DFT results

Formula	Symmetry	Case	Method	Remark	Result	lab value
VPO<sub>5</sub>	No. 129	free-standing 2D crystal, thickness 1 layer	HSE06+D3	-	CBM effective mass 1.97 m_0	-
Ti<sub>5</sub>Ge<sub>3</sub>	No. 193	Fe<sub>Ti</sub> (8-fold site), 1 out of 20	DFT (PBEsol)	-	substitution energy E<sub>sub</sub> 1.09 eV	-
LaYRh<sub>2</sub>Ge<sub>4</sub>	No. 12	neutral Ge<sub>i</sub>, calculated in a cell of 32 atoms	DFT (PBEsol)	-	DOS within ~0.4 eV of E<sub>F</sub> 0.357 states/eV per atom	-
NiF<sub>3</sub>	-	(11-20) slab, approximately 10 Å thick, with H on the outermost F sites	DFT (PBEsol)	-	theoretical E<sub>g</sub> 0.00 eV	-
Sb<sub>2</sub>Te<sub>2</sub>O<sub>7</sub>	No. 12	-	HSE06 hybrid DFT	-	theoretical E<sub>g</sub> 3.52 eV	-
Ba<sub>6</sub>ZrO<sub>8</sub>	No. 139	K<sub>Ba</sub>, 1 out of 12	v2-sregTM	-	theoretical largest gap near E<sub>F</sub> 2.553 eV; theoretical highest occupied to lowest unoccupied eigenvalue gap 0.000 eV	-
Ir<sub>3</sub>Ni	No. 187	-	r2SCAN meta-GGA	-	DOS within ~0.4 eV of E<sub>F</sub> 1.285 states/eV per atom	-
PbI<sub>2</sub>	No. 156	-	DFT-LDA	-	theoretical E<sub>g</sub> 2.04 eV	PbI2 (P-3m1): band gap 2.32 eV (298 K, direct)
Ca2Al2Se5	P-3m1	neutral Ca vacancy, 36-atom cell	PBEsol0	doubtful: the moment doesn't fit the electron count, so bands are partly filled on this k-mesh	theoretical largest gap near E<sub>F</sub> 1.215 eV; theoretical highest occupied to lowest unoccupied eigenvalue gap 0.000 eV; M<sub>tot</sub> per cell 1 Bohr magnetons; largest single-site spin moment (m<sub>max</sub>) 0.255 Bohr magnetons	-
Sc<sub>3</sub>Rh<sub>2</sub>Ag (110)	No. 123	slab thickness = 4.5 Å	r2SCAN meta-GGA	doubtful	DOS within ~0.2 eV of E<sub>F</sub> 0.731 states/eV per atom	-
Ba<sub>3</sub>Ta<sub>2</sub>O<sub>7</sub>	No. 139	-	HSE06 hybrid DFT	-	incompressibility 150 GPa	-
Sc<sub>5</sub>Bi<sub>4</sub>Se	No. 139	-	DFT (PBEsol)	-	volume per atom 24.9 Å^3/atom	-